[GGA-PBEsol] CaFe2SiP [I4mm, No. 107]: lowest optical phonon at the zone centre (negative if imaginary) = 208.5 cm⁻¹
[PBEsol+U] ScZn3AlO6 [R3m, No. 160], Al_Zn× (site 2 of 3), simulation box of 33 atoms: calculated widest gap near the Fermi level = 2.666 eV, calculated gap between filled and empty levels = 0.000 eV
[HSE] UMn4P2(100) [P4_2/mnm, No. 136], film 10.4 angstroms in thickness (remark: doubtful): calculated band gap = 0.00 eV
[r²SCAN] Ge5Si9C2 [Pmm2, No. 25], Vac_Ge× (next to 2 C and 2 Si), simulation box of 32 atoms: mean outward shift of the defect site's first shell of neighbours = -0.063 Å, largest shift of a host atom = 0.464 Å
[rVV10] GaAl2Te3 [C2/m, No. 12], Cd_Al (next to 1 Al and 3 Te), substitution level 1/12: substitution energy = 0.74 eV
[PET-OMat-S (machine-learned potential)] Sr4Pd2LiCuAs4 [Imm2, No. 44]: bulk modulus = 54 GPa
[HSE] Ag2CO3 [P-6] (remark: doubtful: it relaxed to a cell whose proportions differ from the given one's by over 8%): calculated widest gap near the Fermi level = 1.965 eV, calculated gap between filled and empty levels = 1.965 eV; vs experiment: Ag2CO3 (monoclinic, P21/m): band gap 2.5 eV
[r²SCAN] VCo5 [C2/m, No. 12] (remark: doubtful): mean distance from Co to its 12 nearest neighbours = 2.505 Å
[HSE] Ru2CoAl3 [P4/mmm], (101) surface, 13.9 Å film (remark: doubtful: the cells may be in different spin or electronic states, so their differences needn't come from the stated change): work function = 4.05 eV
[r2SCAN+D4] Rb3OI [Pm-3m], Te substituting for I, 1 in 7: net spin moment of the cell = 1 μB, largest spin moment on one atom = 0.217 μB
[r2SCAN+SOC] AgCu2GaS4 [I-42m], Si substituting for Ga, 1 in 4 (remark: doubtful: it includes the strain energy of another functional's geometry): substitution energy = -0.36 eV
[HSE] SrMg2As2(10-11) [P-3m1, No. 164], film 16.9 angstroms in thickness: electron affinity = 2.11 eV
[TASK] BaLa2Co [P-3m1]: density of states within about 0.2 eV of the Fermi level = 0.943 states/eV per atom, mean Fermi velocity = 2.875 10⁵ m/s
[HSE] Cd3Sn3WO12 [R3, No. 146], Vac_Cd×, relative to the pure elements, supercell of 38 atoms: formation energy = 5.35 eV
[LDA] ScPd2Pb(110) [Fm-3m, No. 225], film 9.3 angstroms in thickness: calculated band gap = 0.00 eV
[r²SCAN] Rb3LaCl6(010) [C2/m, No. 12], film 16.0 angstroms in thickness: surface energy = 0.12 J/m2
[HSE] Ta8Ru(110) [I4/mmm, No. 139], film 13.8 angstroms in thickness: calculated band gap = 0.00 eV
[r2SCAN+SOC] Mg2PtPd3(010) [Cmmm, No. 65], film 18.2 angstroms in thickness: density of states within about 0.2 eV of the Fermi level = 0.493 states/eV per atom
[PBEsol+D3(BJ)] Cu7Zn2 [P-62m, No. 189], Vac_Cu× (12-fold site), zinc-rich, 27 atoms/cell (remark: doubtful: it includes the strain energy of another functional's geometry): formation energy = 1.36 eV
[HSE12s+SOC] V2MoPd [P4/mmm], (110) surface, 8.7 Å film (remark: doubtful: it includes the strain energy of another functional's geometry): surface energy = 2.15 J/m2
[r2SCAN+D3(BJ)] TaMo2Se6 [Cm]: formation energy = -0.81 eV/atom
[BEEF-vdW] IrCu7 [Fm-3m, No. 225], Ag_Cu (next to 10 Cu and 2 Ir), substitution level 1/28: density of states within about 0.4 eV of the Fermi level = 0.481 states/eV per atom
[LDA] SnAt2 [P6_3mc, No. 186], two-dimensional crystal, 1L: hole mass (harmonic mean over directions) = 0.759 m_e
[BEEF-vdW] CoIrF6 [R-3, No. 148]: density of states within about 0.4 eV of the Fermi level = 0.733 states/eV per atom, spin polarisation near the Fermi level = -56.74 %, largest spin moment on one atom = 2.795 μB
[GGA-PBEsol] TaV5C6 [C2/m, No. 12]: formation energy = -0.53 eV/atom
[r²SCAN] Nb2WCrC2 [P4mm], (110) surface, 11.1 Å film: surface energy = 2.29 J/m2
[r2SCAN+D3(BJ)+SOC] Pt5In [Cmmm], (010) surface, 6.0 Å film: work function = 5.50 eV
[HSE] Ca4YIn5 [P4/mmm, No. 123]: density of states within about 0.2 eV of the Fermi level = 0.376 states/eV per atom
[mBEEF] LaY4Al2, (11-20)-oriented film, approximately 8 Å thick, indexed in the unit cell of the ordered structure: work function = 3.44 eV
[r²SCAN] Ru2FeAl [P4/mmm, No. 123], Fe_Al×, simulation box of 32 atoms: mean outward shift of the defect site's first shell of neighbours = -0.010 Å, largest shift of a host atom = 0.011 Å
[GGA-PBEsol] Co2CuPtNi3 [P-1, No. 2]: formation energy = 0.00 eV/atom
[r²SCAN] Cd4ZnS3Se2 [Cm]: volume = 25.4 Å³/atom